DFT results

ωB97X-D3(BJ) gives an intermediate of the gas-phase reaction Hf(CH3O)(MeCp)2(CH3) + HOSiH2OSiH2OH → Hf(OSiH2OSiH2OH)(CH3O)(MeCp)(CH3) + MeCpH (singlet, whose only reacting bonds are the old H-O and the new H-C; path: direct proton transfer from the second OH; second reactant: a molecular model of a pair of neighbouring silanols; surface modeled: silica; MeCpH: 1-methylcyclopentadiene) a Hf-C distance (bond that the reaction breaks) of 5.29 Å, a Hf-C Mayer bond order (bond that the reaction breaks) of 0.00, a H-O distance (shorter bond that the reaction breaks) of 0.97 Å, a H-O Mayer bond order (shorter bond that the reaction breaks) of 0.87, a H-O distance (longer bond that the reaction breaks) of 6.00 Å and a H-O Mayer bond order (longer bond that the reaction breaks) of 0.00.